Simulation summary

formula & symmetry & system & experiment & theory & remark & result \\
\hline
Mn$_{2}$P$_{2}$Zn & #137 & - & - & r2SCAN & - & maximum local moment m$_{max}$ 3.71 μB; magnetisation μ$_{0M}$ 0.00 T \\
AsBaNa & #129 & - & - & DD-RSH-CAM with spin-orbit coupling & - & theoretical difference between the lowest direct and fundamental band gaps (E$_{dir}$ − E$_{g}$) in DD-RSH-CAM 0.11 eV \\
Na2FeO3 & C2/m & - & - & r2SCAN & - & maximum local moment m$_{max}$ 2.96 μB; magnetisation μ$_{0M}$ 0.00 T; energy advantage of parallel spin alignment over the best alternative arrangement -126 meV per magnetic atom \\
BBe$_{2}$Fe$_{3}$Nb$_{3}$ & #189 & - & - & r2SCAN & - & mean atomic volume 12 Å³ per atom \\
AuCsGa & #14 & - & - & r2SCAN & - & heat of formation -0.1 eV per atom \\
LaP$_{2}$Pd$_{2}$ & #139 & - & - & PBEsol & - & theoretical E$_{g}$ 0.0 eV \\
AlHoSn & #63 & - & - & r2SCAN & - & density ρ 7.41 g cm⁻³; energy above the lowest-energy combination of other phases 62 meV per atom; DOS(E$_{F}$) 0.34 per eV per atom \\
CsF$_{5}$OW & #44 & - & - & HSE06 & - & theoretical smallest direct gap 6.11 eV \\
F$_{6}$K$_{2}$LiSc & #166 & - & - & HSE06 & - & magnetic moment 0.0 μB per atom \\
HfNbTe & P4/nmm & - & - & PBE & - & density ρ 9.08 g cm⁻³; energy above the lowest-energy combination of other phases -2 meV per atom; cohesion energy 5.73 eV per atom; DOS(E$_{F}$) 0.75 per eV per atom \\
orthorhombic BiCrO$_{3}$ & - & - & BiCrO3 (C2/c): saturation moment per atom = 0.01 μB (in a saturating field, approximate weak net moment of antiferromagnet, below 120 K) & r2SCAN & - & magnetic moment 0.0 μB per atom \\
AlH$_{3}$O$_{3}$ & #161 & NM calculation & AlH3O3 (amorphous): formation enthalpy = -305 kcal/mol (298 K) & r²SCAN+U+rVV10 & - & heat of formation -1.9 eV per atom \\
InRu$_{2}$Ta & #225 & - & - & r2SCAN & - & density ρ 13.04 g cm⁻³; energy above the lowest-energy combination of other phases -83 meV per atom; cohesion energy 6.17 eV per atom \\
Fe$_{3}$GeHfMg & #164 & - & - & r2SCAN & - & heat of formation -0.2 eV per atom \\
SrCu9Sn4 & I4/mcm & - & - & r2SCAN & - & heat of formation -0.1 eV per atom \\
Lu$_{6}$O$_{11}$Sr$_{2}$ & #63 & - & - & HSE06 & - & mean atomic volume 14 Å³ per atom \\
MoReSi$_{4}$ & #123 & - & - & r2SCAN & - & mean atomic volume 13 Å³ per atom \\
NaOH·4H$_{2}$O & #44 & - & - & r²SCAN+rVV10 & - & wavenumber of the most intense Raman band in the region above 50 cm⁻¹ 2784 cm^-1; Raman efficiency of the most intense line above 50 cm⁻¹ 30.0 10⁻⁹ per cm and steradian; total Raman efficiency S$_{tot}$ for shifts above 50 cm⁻¹ without LO lines 166.3 10⁻⁹ per cm and steradian; integrated intensity of the strongest Raman peak relative to the total above 50 cm⁻¹ (LO modes excluded) 18 %; highest Γ-point phonon frequency without LO–TO splitting 3813 cm^-1 \\
CoFeLi$_{2}$O$_{4}$ & #119 & - & - & r2SCAN & - & heat of formation -1.7 eV per atom \\
BeS$_{2}$Zn & #122 & - & - & PBE & - & theoretical smallest direct gap 3.22 eV \\
NaRuIrO6 & P312 & - & - & r²SCAN+rVV10 & - & magnetic moment 0.0 μB per atom \\
GeMnO$_{3}$ & #204 & - & GeMnO3 (orthorhombic, Pbca): ordered moment = 4.37 μB (for Mn, 1.1 K, Mn I site) & r2SCAN & the magnetic order is undecided & maximum local moment m$_{max}$ 4.54 μB; magnetisation μ$_{0M}$ 0.60 T; energy advantage of parallel spin alignment over the best alternative arrangement -15 meV per magnetic atom \\
NiPtO2 & R-3m & - & - & r2SCAN & - & mean atomic volume 11 Å³ per atom \\
Pd2Be6B & Fm-3m & - & - & r2SCAN & - & magnetic moment 0.0 μB per atom \\
KRuIrO6 & P312 & - & - & r2SCAN & - & density ρ 5.19 g cm⁻³; cohesion energy 4.58 eV per atom \\
Na3NbSe4 & Cmc21 & - & - & PBE & - & heat of formation -1.0 eV per atom \\
CGd$_{2}$O & #141 & - & - & PBE & - & density ρ 8.88 g cm⁻³; energy above the lowest-energy combination of other phases -45 meV per atom; cohesion energy 6.23 eV per atom; DOS(E$_{F}$) 0.10 per eV per atom \\
In$_{2}$Lu$_{11}$Ni$_{6}$ & #8 & - & - & the learned potential PET-OMATPES, at its own relaxed structure and not DFT's & - & volume after relaxation with a machine learning potential 21.57 Å³ per atom; formation energy ΔE$_{f}$ with structures relaxed and evaluated by a machine-learned interatomic potential -0.412 eV per atom; ML-potential decomposition energy (negative if stable, all structures relaxed with the same potential) 52 meV per atom \\
NaTlSe2 & I-42d & no spin & - & PBE & - & mean atomic volume 33 Å³ per atom \\
CsLi5S3 & P4/nmm & - & - & PBE & - & density ρ 2.46 g cm⁻³; energy above the lowest-energy combination of other phases 16 meV per atom; cohesion energy 3.28 eV per atom \\
O$_{5}$U$_{2}$ & #55 & - & O5U2 (orthorhombic, Pnma): density = 8.35 g/cm³ (single crystal, X-ray density, X-ray diffraction) & r²SCAN+rVV10 & - & density ρ 8.30 g cm⁻³; cohesion energy 7.26 eV per atom \\
CaH$_{4}$Rb$_{2}$ & #139 & - & - & r²SCAN+rVV10 & - & heat of formation -0.5 eV per atom \\